Calculated properties

LiFeI4 [P-42c] by r2SCAN+U -> formation energy -0.6 eV per atom
Pd3F10 [C2/m] by r2SCAN meta-GGA -> volume 14 Å³ per atom
Gd2MgAu3 [P-3m1] by DFT (PBE) -> largest atomic moment 6.98 μB, magnetisation 0.00 T, size of the spin polarisation at Fermi level 0.0 %, lead of parallel spins over the best other order -4 meV per magnetic atom
Cs4AuSbCl10 [P4/mmm] by r2SCAN+rVV10 -> computed band gap 0.0 eV
AcMoO3 [R-3c] by r2SCAN linear response, Monte Carlo -> Néel temperature by linear response 693 K
Li2Ni7 [P-31m] by r2SCAN meta-GGA -> largest atomic moment 0.68 μB, magnetisation 0.49 T, size of the spin polarisation at Fermi level 65 %, lead of parallel spins over the best other order 11 meV per magnetic atom
K6Si2OS6 [P21/c] by r2SCAN+rVV10 -> net magnetic moment 0.0 μB per atom
BaCdSb2 [I4/mmm] by HSEsol -> density 6.64 g/cm³, energy above competing phases 12 meV/atom [experiment: density = 6.56 g/cm³ (SrZnBi2 type, single crystal, X-ray density, X-ray diffraction)]
CsPdPb [P4/nmm] by r2SCAN meta-GGA -> volume 36 Å³ per atom
KBaZn2Sb4 [P4mm] by r2SCAN+rVV10 -> density 5.49 g/cm³, energy above competing phases 46 meV/atom, cohesive energy 2.74 eV/atom, states at Fermi level 0.30 per eV per atom
WTc3N4Cl8 [C2] by r2SCAN meta-GGA -> density 4.03 g/cm³, energy above competing phases 137 meV/atom, cohesive energy 4.11 eV/atom
LaBi(BO3)2 [Pc] by DFT (PBE) -> volume 13 Å³ per atom
NdSbTe [P4/nmm] by PBEsol, harmonic -> lowest optical phonon at Γ (negative if imaginary) by PBEsol 47 cm⁻¹, highest phonon at Γ without the LO shift by PBEsol 142 cm⁻¹, lowest phonon among the waves that double the cell (negative if imaginary) by PBEsol 30 cm⁻¹, most imaginary phonon (negative, or 0 if there is none) by PBEsol 0 cm⁻¹, top of the phonon spectrum by PBEsol 147 cm⁻¹, mean phonon frequency by PBEsol 105 cm⁻¹
MoCoB [P-62m] by r2SCAN meta-GGA -> shear modulus 165.1 GPa, Young's modulus 418 GPa
LiBa3Cu2P3 [P-62m] by r2SCAN+rVV10 -> volume 24 Å³ per atom
Sr2HfS4 [I4/mmm] by r2SCAN+rVV10 -> bulk modulus 67 GPa